DFT-LDA predicts that tetragonal Cu1 O2 Zn1 in P-4m2, No. 115 (+3% biaxial strain in the (001) plane) has a strain perpendicular to the (001) plane of -5.446 %.

DFT (PBE) gives Co3Pt3Cu6B5 in P-62m a highest spin magnetic moment among all atomic sites of 0.000 Bohr magnetons.